[r²SCAN] In on Ta's site in amorphous Cu50Ta50, mean over sites (remark: this method missed its lab check; a learned potential made the glass; only 2 sites gave a value; sites were chosen for an easy hop of the host's atom): vacancy-hop activation energy relative to Ta self-diffusion (migration barrier difference minus binding energy) = -0.68 eV
[PBEsol on r2SCAN geometries] amorphous Ta4N with one Ta atom replaced by P, avg. over sites (remark: not checked against measurements; a learned potential made the glass; some hops differ from the host atom's; some hops don't start from their lowest state; some hops end in hardly any well; sites were chosen for an easy hop of the host's atom): vacancy-hop activation energy relative to Ta self-diffusion (migration barrier difference minus binding energy) = 1.34 eV
[RPBE on r2SCAN geometries] Rh on Ta's site in amorphous Ta50N32O18, mean over sites (remark: not checked against measurements; a learned potential made the glass; only 1 site gave a value; sites were chosen for an easy hop of the host's atom): vacancy-hop activation energy relative to Ta self-diffusion (migration barrier difference minus binding energy) = 0.58 eV
[r²SCAN] Ag on Ta's site in amorphous TaC, mean over sites (remark: not checked against measurements; a learned potential made the glass; some hops differ from the host atom's; only 1 site gave a value; sites were chosen for an easy hop of the host's atom): vacancy-hop activation energy relative to Ta self-diffusion (migration barrier difference minus binding energy) = -0.27 eV
[RPBE on r2SCAN geometries] amorphous Ir45Ta55 with one Ta atom replaced by Re, avg. over sites (remark: the same calculation in r2SCAN missed its lab check; a learned potential made the glass; only 2 sites gave a value; sites were chosen for an easy hop of the host's atom): vacancy-hop activation energy relative to Ta self-diffusion (migration barrier difference minus binding energy) = 1.28 eV